Calculated properties

GGA-PBEsol run on Ni3PdGeSi (space group P3m1, No. 156) finished: second-order elastic constant C33 = 253.7 GPa, second-order elastic constant C44 = 51.60 GPa, Poisson's ratio νH in the Hill approximation = 0.371, isotropic aggregate VP = 5.577 km s⁻¹, transverse sound velocity vt of the polycrystalline aggregate = 2.525 km s⁻¹, elastic-constant Debye temperature TD = 371.9 K